Computed values

RuW3Ni2Cu2Al8 (space group Fmmm, #69) by r2SCAN -> energy of formation -0.2 eV per atom